Calculated properties

Q: What does r2SCAN meta-GGA give for Cu$_2$SrBSe$_4$ (space group I$\bar{4}$2m, No. 121)?
A: The unscreened Drude ħω_p is 2.18 eV, the smallest principal value of unscreened ħω_p is 2.06 eV, the first (lowest) plasmon energy is 17.08 eV, the solar absorptance at zero transmittance is 75 %, the T$_{vis}$ of a 10 nm film is 83 % and the spectral width of the hyperbolic regime is 0.00 eV.

Task: estimate the r2SCAN meta-GGA result for matlockite-type PbBrF.
Answer: electric field gradient (EFG) V$_{zz}$ at fluorine nuclei -0.28 ×10²¹ V/m² and EFG asymmetry parameter η at the F site 0.00

Task: estimate the r2SCAN+rVV10 result for K$_5$CsI$_6$ (space group C2/m, No. 12).
Answer: per-atom electron population of the occupied Cs(5p) states 6.0, mean energy of the filled cesium 5p states measured from the valence band edge -6.81 eV, per-atom electron population of the occupied K(3p) states 6.0, mean energy of the filled potassium 3p states measured from the valence band edge -12.32 eV, per-atom electron population of the occupied I(5p) states 5.7 and mean energy of the filled iodine 5p states measured from the valence band edge -0.55 eV

Q: What does r2SCAN+rVV10 give for AlHg$_2$CuSe$_4$ (space group I$\bar{4}$, No. 82)?
A: The per-atom electron population of the occupied Cu(3d) states is 9.8, the mean energy of the filled copper 3d states measured from the valence band edge is -1.54 eV, the per-atom electron population of the occupied Hg(5d) states is 10, the mean energy of the filled mercury 5d states measured from the valence band edge is -7.02 eV, the per-atom electron population of the occupied Al(3p) states is 1.7 and the per-atom electron population of the occupied Se(4p) states is 4.8.

Q: What does r2SCAN meta-GGA give for AlHfSi (space group Cmcm, No. 63)?
A: The Hf-5d N(E$_F$) per eV per Hf atom is 0.76, the Al-3p N(E$_F$) per eV per Al atom is 0.16 and the Si-3p N(E$_F$) per eV per Si atom is 0.14.

Q: What does r2SCAN meta-GGA give for Ir$_2$YO$_6$ (space group P$\bar{3}$1m, No. 162)?
A: The Pugh's ratio B/G is 2.93, the longitudinal wave velocity is 5.34 km s⁻¹, the transverse elastic wave velocity v$_t$ is 2.58 km s⁻¹, the average elastic wave velocity v$_m$ is 2.91 km s⁻¹, the Debye temperature θ$_D$ is 373 K and the minimal lattice thermal conductivity (k$_{min}$) is 1.1 W/mK.

Task: estimate the r2SCAN+rVV10 result for AuBi$_8$AsCl$_9$ (space group P2$_1$/c, No. 14).
Answer: mean energy of the filled arsenic 4s states measured from the valence band edge -10.09 eV, per-atom electron population of the occupied As(4p) states 3.6, mean energy of the filled arsenic 4p states measured from the valence band edge -2.08 eV, per-atom electron population of the occupied Cl(3p) states 5.5 and mean energy of the filled chlorine 3p states measured from the valence band edge -2.83 eV

Q: What does r2SCAN meta-GGA give for Ba2MgAu6Si (space group R-3m)?
A: The absorption cross section per unit volume of a small sphere in water from 400 to 700 nm is 25 μm²/μm³ and the absorption cross section per unit volume of a small sphere in water from 700 to 1350 nm is 5.3 μm²/μm³.

Q: What does r2SCAN meta-GGA give for BaCa2Mg2 (space group P4/mbm)?
A: The spectral width of the hyperbolic regime is 0.00 eV and the average imaginary part of the interband relative permittivity (800–2500 nm) is 33.

Task: estimate the r2SCAN+rVV10 result for C8H14O4 (space group P21/c).
Answer: per-atom electron population of the occupied C(2p) states 2.8, mean energy of the filled carbon 2p states measured from the valence band edge -4.23 eV, per-atom electron population of the occupied H(1s) states 0.8, mean energy of the filled hydrogen 1s states measured from the valence band edge -4.63 eV, per-atom electron population of the occupied O(2p) states 4.5 and mean energy of the filled oxygen 2p states measured from the valence band edge -3.55 eV

Task: estimate the r2SCAN meta-GGA result for CuPd$_3$Ca$_2$ (space group R$\bar{3}$m, No. 166).
Answer: theoretical bandgap energy 0.00 eV

Task: estimate the r2SCAN+rVV10 result for PaH$_3$F$_9$ (space group Cc, No. 9).
Answer: per-atom electron population of the occupied F(2p) states 5.4 and mean energy of the filled fluorine 2p states measured from the valence band edge -1.71 eV